formula, symmetry, case, theory, result
Mg2Hg4Se3S3, P1, -, GGA-PBEsol, longitudinal speed of sound in a polycrystal 3.419 km/s; transverse speed of sound in a polycrystal 1.541 km/s; elastic Debye temperature 174.6 K
AlBP₂, "P4̄m2, tetragonal", +1% biaxial strain parallel to (001), MS2, "energy relative to the unstrained cell 2.118 meV/atom; mean in-plane stress, positive in tension 2.187 GPa"